1. monoclinic SiO₂ in P2₁/c, (100) plane strained biaxially by -2.25%, remaining dimensions unchanged: HSE06 hybrid DFT me* 0.56 m_e; vs experiment: SiO2 (amorphous): electron mass = 0.5 m_e (film, tunnelling effective mass, thermally grown thin oxide, Fowler-Nordheim tunnelling)
2. GaAl5P4N2 in Cm: rSCAN me* 0.22 m_e